First-principles data

* Ba₂Cd(OH)₆ (P2₁/c): r2SCAN + spin-orbit coupling r2SCAN gap with the coupling 3.84 eV